First-principles data

When the (100) surface of orthorhombic TiNiSi in Pnma (6.1 Å film) is calculated with DFT (LDA) (remark: doubtful: it includes the strain energy of another functional's geometry), the specific surface energy is 3.04 J/m2. We ran MACE-MPA-0 (machine-learned potential) on the (010) surface of monoclinic Al2 Se3 in Cc (slab thickness = 6.7 Å) and found that its specific surface energy is 0.06 J/m2. When the (10-10) surface of hexagonal Ag1 Na2 Sn1 in P6₃/mmc (slab thickness = 12.6 Å) is calculated with WC (remark: doubtful: it includes the strain energy of another functional's geometry), the specific surface energy is 0.65 J/m2. When the (010) surface of orthorhombic Hf1 Pt1 Si2 in Pmc2₁ (slab thickness = 6.8 Å) is calculated with optB88-vdW (remark: doubtful: it includes the strain energy of another functional's geometry), the specific surface energy is 2.54 J/m2. When the (100) surface of orthorhombic B2 Fe1 Ni1 in Pmn2₁ (slab thickness = 6.1 Å) is calculated with DFT (LDA) (remark: doubtful: it includes the strain energy of another functional's geometry), the specific surface energy is 3.66 J/m2. When the (100) surface of Pt3Ge2 in Cmcm (5.3 Å film) is calculated with PET-OMAD-S (machine-learned potential), the specific surface energy is 1.27 J/m2. In the lab, O2 Si1 (quartz, P3121) shows a surface energy of 1.03 J/m² (single crystal, (10-10) face, fracture surface energy). When the (10-10) surface of rhombohedral O2 Si1 in R32 (slab thickness = 4.6 Å) is calculated with MACE-MPA-0 (machine-learned potential), the specific surface energy is 1.06 J/m2. We ran DFT-PBEsol on the (11-20) surface of hexagonal Br2 P1 Rb1 Ti1 in P-6m2 (slab thickness = 6.3 Å) and found that its specific surface energy is 0.15 J/m2. When the (111) surface of cubic Ag₂O in Pn-3m (slab thickness = 8.3 Å) is calculated with MACE-MPA-0 (machine-learned potential), the specific surface energy is 0.51 J/m2. We ran DFT-PBEsol on the (001) surface of RuO2 in P42/mnm (7.7 Å film) and found that its specific surface energy is 2.03 J/m2. When the (001) surface of orthorhombic Ni2 Ru1 Si6 in Immm (slab thickness = 17.4 Å) is calculated with DFT-PBEsol, the specific surface energy is 1.87 J/m2. We ran PET-MAD-S 1.6+D3(BJ) (machine-learned potential) on the (11-20) surface of Zn2STe in R3m (8.2 Å film) and found that its specific surface energy is 0.43 J/m2. When the (10-10) surface of hexagonal Co1 Te1 in P6₃/mmc (slab thickness = 13.3 Å) is calculated with PET-OMat-S (machine-learned potential), the specific surface energy is 0.52 J/m2. When the (110) surface of orthorhombic Ni2 Pd1 Pt1 in Pmmm (slab thickness = 4.3 Å) is calculated with DFT (LDA) (remark: doubtful: it includes the strain energy of another functional's geometry), the specific surface energy is 2.18 J/m2. We ran DFT-r2SCAN on the (110) surface of tetragonal BaO2 in I4/mmm (16.0 Å film) and found that its specific surface energy is 0.49 J/m2. When the (001) surface of monoclinic Ni3 Sb2 Sn2 in C2/m (slab thickness = 5.1 Å) is calculated with PET-OMat-S (machine-learned potential), the specific surface energy is 0.62 J/m2. We ran DFT-PBEsol on the (11-20) surface of rhombohedral Cd2 Pb2 S5 Sn1 in R3m (slab thickness = 8.0 Å) and found that its specific surface energy is 0.35 J/m2. We ran DFT (LDA) on the (11-20) surface of rhombohedral ordered AlP₀.₅As₀.₅ in R3m (slab thickness = 17.8 Å) (remark: doubtful: it includes the strain energy of another functional's geometry) and found that its specific surface energy is 1.02 J/m2. When the (010) surface of orthorhombic Co1 Fe1 in Cmmm (slab thickness = 4.0 Å) is calculated with MEAM (force field), the specific surface energy is 2.25 J/m2. When the (100) surface of Mg3Zn2O5 in C2/m (8.6 Å film) is calculated with SevenNet-l3i5 (machine-learned potential), the specific surface energy is 2.18 J/m2. We ran DFT-r2SCAN on the (10-10) surface of NiAs-type VP in P63/mmc (13.4 Å film) and found that its specific surface energy is 1.75 J/m2. When the (11-20) surface of rhombohedral Co1 Ni1 Si4 in R-3m (slab thickness = 7.6 Å) is calculated with DFT-PBE, the specific surface energy is 1.48 J/m2. We ran SevenNet-0 (machine-learned potential) on the (10-10) surface of Pb3S2Se in P-3m1 (3.7 Å film) and found that its specific surface energy is 0.37 J/m2. When the (100) surface of orthorhombic Ge1 Ni1 Pd1 Si1 in Pmn2₁ (slab thickness = 3.4 Å) is calculated with DFT-PBEsol, the specific surface energy is 1.48 J/m2.